Computed values

Zr2CrPt in Cmmm by HSE (remark: doubtful) -> volume 18.7 Å³/atom
CdZn4S3Te2 in R3m, at 2 GPa by HSE -> change in volume -3.191 %
MgCO3 in P321, +2% uniaxial strain along [0001] by evGW0@r²SCAN -> calculated band gap 8.84 eV
CuBC4N4 in P-43m by WC -> volume 15.5 Å³/atom